Task: estimate the r2SCAN ΔSCF result for the nearest metal to an H on metal at an O vacancy holding one H (charge -1; with two electrons trapped on metals) in amorphous In-Ga-Zn-O (In:Ga:Zn = 1:3:6) (remark: not checked against measurements; a learned potential made the glass; without the cell's charged background, about 0.2 eV higher per unit of positive charge; some sites may ionize in a larger cell; most sites are probably less stable than at charge +1).
Answer: mean shift in Ga 2p core-electron binding energy (ΔCEBE) across 6 sites where the atom is gallium, measured from that element's average in the defect-free film 0.17 eV, Ga 2p XPS binding-energy shift from the element's average in the defect-free film (lowest of 6 sites occupied by Ga) -0.26 eV and highest Ga 2p core-level shift among 6 Ga sites, relative to the mean Ga 2p binding energy of the defect-free film 0.49 eV